First-principles data

We ran RPBE on a neutral S vacancy in CuInS2 in P63/mmc (32-atom cell, from the pure elements) (remark: doubtful) and found that its formation energy is 2.30 eV.